Simulation summary

| formula | symmetry | method | result |
|---|---|---|---|
| AlBeKAsP | Imm2, no. 44 | r2SCAN+rVV10 | magnetic moment 0.00 μB/atom |
| Sc$_3$MgCO$_3$ | Pm-3m, no. 221 | r2SCAN | width of the clear window above the lowest plasmon 0.10 eV; width of the hyperbolic range of photon energy 0.00 eV; chroma C* 20; lightness L* 38; redness a* 2; yellowness b* -20 |
| Pb$_3$InCa$_4$ | Im-3m, no. 229 | r2SCAN | density 6.27 g/cm³; energy above competing phases 39 meV/atom; cohesive energy 3.02 eV/atom; states at Fermi level 0.54 per eV per atom |
| GaHg$_2$MgCuTe$_5$ (10-1) | C2, no. 5 | r2SCAN | surface energy 0.25 J/m2 |